{"compound": "Be3ZnO4", "space_group": "#121", "system": "(100) surface plane, 4.0 Å film", "method": "HSE06", "remark": "doubtful: the cells may differ in a second way, such as a distortion that only some of them made, so their differences needn't come from the stated change", "distance between the film's outermost nuclei [Å]": 4.334, "shortest distance between two atoms [Å]": 1.454}
{"compound": "In2Si2O7", "space_group": "Fd-3m", "method": "HISS", "calculated widest gap near the Fermi level [eV]": 4.976, "calculated gap between filled and empty levels [eV]": 4.976}